Ag2La3Si4 (C2/m) was studied in r²SCAN, where its formation energy from the elements equals -0.7 eV/atom.

Eu2P2Zn (Cmc21) was studied in r²SCAN, where its Js equals 1.39 T and its spin polarization ratio at the Fermi level equals 96 %.